Computed values

crystal & case & method & highest Hirshfeld spin population among the chlorine atoms & Hirshfeld spin population on the tetrahydrofuran ligand \\
\hline
gaseous YCl3(thf)⁺ & doublet, cation of: trichloro(tetrahydrofuran)yttrium & ωB97X-D3(BJ) & 0.50 & 0.00 \\